Simulation summary

Compound	Symmetry	Case	Functional	Remark	Result	experimental value
rhombohedral GeTe(01-12) surface	-	-	r²SCAN	-	specific surface energy 0.22 J/m^2	-
Sc3O2S2	P-6m2	-	r²SCAN	-	magnetization M 0.00 μ_B/atom	-
TaVRe2(221) surface	Fm-3m	-	r²SCAN	-	work function Φ 4.34 eV	-
La2Sc2O5	Imma	-	r²SCAN, with independent particles	-	Im(ñ) of the film at 193 nm 1.18; refractive index n of the film at 193 nm 2.38; absorber thickness for OD = 3 at λ = 193 nm 88 nm	-
Li3Y3Te2O12	Ia-3d	-	HSE06	-	magnetization M 0.00 μ_B/atom	-
Ag4Au2Bi	Cmcm	-	r²SCAN	-	current spin polarization (I_maj − I_min)/(I_maj + I_min) 0.00 %; minimum plasma energy ħω_p over all directions 5.36 eV; max. eigenvalue of the ω_p tensor 6.35 eV; resistivity × mean free path (ρλ) 13.7 10⁻¹⁶ Ω m²; ρ × λ (best axis) 11.6 10⁻¹⁶ Ω m²; resistivity times electron mean free path along the axis where the product is largest 16.0 10⁻¹⁶ Ω m²	-
In6S7	P2_1/m	temperature: 900, bands: hse06, carriers: holes, doping: 19	strained cells' levels (r²SCAN, without spin-orbit coupling)	-	deformation potential E_def of the valence band 4.2 eV	-
zinc-blende CdO	-	-	HSE06	-	heat of formation -1.00 eV atom⁻¹	CdO (cubic, Fm-3m): formation enthalpy = -254.6 kJ/mol, or -1.319 eV/atom (293 K)
Mo2TcGe	P4_2/mmc	-	PBEsol	-	calculated band gap 0.00 eV	-
RbBaP	Pbcn	temperature: 300	Boltzmann equation in PET-MAD, on a structure that the potential relaxed and DFT didn't	-	ratio of coherences' conductivity κ_C to total lattice thermal conductivity at 300 K (Boltzmann equation, machine-learned force field) 31.87 %; 4-phonon scattering normalised by total scattering for heat-transporting modes at 300 K (phonon Boltzmann equation, MLFF) 16.5 %; MLIP-BTE mean free path Λ_50 at 50% thermal conductivity accumulation at 300 K 3.1 nm; lattice contribution to the a-axis thermal conductivity at 300 K (MLFF + BTE) 0.48 W m⁻¹ K⁻¹; b-axis lattice thermal conductivity at 300 K (machine-learned interatomic potential, phonon BTE) 0.64 W m⁻¹ K⁻¹; lattice thermal conductivity along the c axis at 300 K (BTE, MLIP) 0.64 W m⁻¹ K⁻¹	-
MgB2C2	Cmce	-	r²SCAN	-	heat of formation -0.23 eV atom⁻¹	-
Mg31ZnO32	Pm-3m	-	r²SCAN	-	average volume per atom 9.3 Å³ per atom	-
ScHfIr4BeAl	P4/mmm	-	PBEsol	-	bulk modulus B 225 GPa	-
GeRuO4	Cmmm	-	LDA	-	mass density 6.75 g/cm3; decomposition energy (negative if stable) 108 meV per atom; density of states at the Fermi level 0.31 per eV per atom	-
Li4MgPtS4	C2/m	-	HSEsol	-	calculated band gap 2.19 eV	-
CrVO2(OH)2	C2/m	temperature: 300	Boltzmann equation in the hybrid HSE06+D3	without scattering by spins	HSE06-BTE ⟨κ_l⟩ at 300 K 67.03 W m⁻¹ K⁻¹; lowest directional lattice thermal conductivity at 300 K from the Boltzmann transport equation with HSE06 34.85 W m⁻¹ K⁻¹; lattice thermal conductivity anisotropy ratio κ_max/κ_min at 300 K (BTE, HSE06) 2.49	-
Mo19S32	R3m	-	r²SCAN+rVV10	-	average volume per atom 18.7 Å³ per atom	-
ordered K0.75Li0.25Si	Pnma	-	r²SCAN	-	heat of formation -0.17 eV atom⁻¹	-
Ti4Ag9C3	R-3m	-	phonons alone in PBEsol, at 300 K	-	electron mean free path at 300 K 20.3 nm	-
BiVO4	C2	-	r²SCAN	-	bulk modulus B 23 GPa	BiVO4 (C2/c): bulk modulus = 150 GPa
stannite Cu2ZnSiTe4	-	temperature: 600, bands: hse06, carriers: electrons, doping: 19	perturbation theory (r²SCAN)	-	high-frequency dielectric constant used as input to AMSET 11.2	-
ZnSc4N3	P6_3/mmc	-	r²SCAN	-	heat of formation -1.67 eV atom⁻¹	-
Mg3NiO4	R-3m	-	r²SCAN+U+rVV10	-	average volume per atom 9.2 Å³ per atom	-
ordered Ga0.5Al1.5O3	R3	temperature: 300, grain: 20, mass of: Ga, mass: 27.0	Boltzmann equation in r²SCAN, with Ga's mass set to 27	-	average lattice thermal conductivity at 300 K (BTE, r2SCAN) with the atomic mass of one element changed 26.56 W m⁻¹ K⁻¹; phonon thermal conductivity κ_ph in the highest-κ direction at 300 K, from the Boltzmann equation with r2SCAN and a modified mass for one element 27.36 W m⁻¹ K⁻¹; minimum over directions of the lattice thermal conductivity κ_l at 300 K from r2SCAN Boltzmann transport with mass substitution on one element 26.16 W m⁻¹ K⁻¹; ratio of maximum to minimum directional lattice thermal conductivity at 300 K from the Boltzmann transport equation with r2SCAN and an altered atomic mass for one element 1.05; isotopically pure average lattice thermal conductivity at 300 K (r2SCAN, BTE, one element's mass changed) 26.64 W m⁻¹ K⁻¹; mean phonon Γ/ω at 300 K (r2SCAN BTE, atomic mass of one species altered) 0.89 %	-
Ba3LaZr2Ti2N8	Cm	-	r²SCAN+rVV10, for the best-conducting or the mean polarisation	-	lowest plasmon energy for the most conductive or the average polarisation 0.97 eV	-
ordered Sn0.5Ge0.5Se2	I-4	-	r²SCAN+rVV10	-	shear modulus 12 GPa; Young's modulus E 30 GPa	-
Cs2CaSnF6	Fm-3m	-	HSE06+D3	-	magnetization M 0.00 μ_B/atom	-
Ba4ZrTi2SnO12	P6_3mc	-	HSE06	-	heat of formation -3.04 eV atom⁻¹	-
YScTe2Se2	P-1	-	r²SCAN	-	bulk modulus B 45 GPa	-
HfMo2O8	P213	-	HSE06	-	calculated band gap 5.00 eV	-
Sc5SiS4	I4/m	-	r²SCAN	-	magnetization M 0.00 μ_B/atom	-
KCa3Al3Ge3O14	Cm	-	r²SCAN	-	heat of formation -2.73 eV atom⁻¹	-